First-principles data

compound; space group; functional; calculated VBM–CBM gap [eV]
orthorhombic Ga3AlNP3; No. 25; r2SCAN meta-GGA; 0.99
AlSCl; P21/m; HSE06+D3(BJ); 4.94